DFT results

Rh2Cu in P-3m1 by r2SCAN -> elongation of the Wulff polyhedron 1, flatness of the Wulff construction 1.03, average surface energy of the equilibrium crystal shape 2.153 J/m², 5 nm particle formation energy 0.274 eV/atom, degree of sphericity of the equilibrium crystal habit 0.94
magnesium tin oxide (Mg₆SnO₈) in Fm-3m by HSE06 -> computed smallest direct band-gap energy E_g,dir 5.57 eV, computed E_g^SOC 5.57 eV
TbSb₃Se₆ in P2₁/m by r2SCAN+rVV10 -> average volume per atom 27.7 Å³ per atom
Zr-Ni-Au compound ZrNiAu in I4mm by r2SCAN, harmonic -> r2SCAN wavenumber of the lowest Γ-point optical phonon (negative when imaginary) 124 cm^-1, max. phonon frequency at q = 0 (r2SCAN, without NAC) 208 cm^-1, softest cell-doubling zone-boundary phonon in r2SCAN (imaginary frequencies given as negative) 44 cm^-1, wavenumber of the largest imaginary mode at the r²SCAN level (written as negative, 0 if absent) 0 cm^-1, maximum phonon frequency (r2SCAN) 235 cm^-1, r2SCAN phonon frequency averaged over all modes 133 cm^-1
sodium strontium orthoborate (NaSrBO₃) in P2₁/c, (010) facet by r2SCAN -> surface energy γ 0.74 J/m²
barium niobium oxide (Ba₂NbO₄) in I4/mmm by PBEsol -> rigidity modulus 56 GPa, Young's modulus 145 GPa
Ni-Cu-Al compound NiCuAl in P-3m1, (10-10) facet, spin-restricted by r2SCAN -> surface energy γ 1.93 J/m²
yttrium platinum arsenide (YPt₅As) in P4/mmm by r2SCAN -> ΔH_f -0.78 eV/atom
CaGe(BO₃)₂ in R-3 by r2SCAN -> average volume per atom 10.0 Å³ per atom
yavapaiite-type BaHf(PO₄)₂ by HSE06 -> computed smallest direct band-gap energy E_g,dir 6.96 eV
magnesium hexafluorogermanate (MgGeF₆) in R-3 by r2SCAN+rVV10 -> computed band-gap energy 7.25 eV
silver palladium zirconium fluoride (AgPdZr₂F₁₁) in C2/m by r2SCAN -> net magnetic moment μ 0.00 μ_B/atom